Computed values

Q: What does r2SCAN give for a slab cut parallel to the (112̄0) plane of lanthanum yttrium oxide LaYO₂ (around 13 Å in thickness, indices relative to the ordered structure's axes)?
A: The work function is 2.4 eV.